[vdW-DF] PbSbAsO6 (P312), (11-20) facet, d_slab = 10.4 Å (remark: doubtful: it includes the strain energy of another functional's geometry): surface energy = 0.8 J/m²
[SevenNet-l3i5 (machine-learned potential)] LiMgPtSn (F-43m), (110) facet, d_slab = 9.1 Å: surface energy = 0.6 J/m²